Simulation summary

Crystal; Space group; Method; Bulk modulus B0 [GPa]
CuLi2O2; Immm, orthorhombic; r2SCAN; 100